Calculated properties

According to r²SCAN+rVV10, the band of the symmetric N-H stretch of NH2 bonded to N and Ru (one mode per cell) at the reacting site after the step O-Ru(EtCp)* + N2H4 → O-Ru(NHNH2)* + EtCpH (earlier: Ru(EtCp)(dmpd) binds at O-H and loses dmpd as Hdmpd; dmpd = 2,4-dimethylpentadienyl) on hydroxylated (101) face of α-cristobalite SiO$_2$ with 4.9 OH nm⁻² present as single silanols (1.6 nm² supercell) (remark: the product may have lower forms) has a bond length averaged over the stretching bonds of 1.018 Å and an interatomic force constant along the bond axis, from the Cartesian Hessian of 39.2 eV/Å².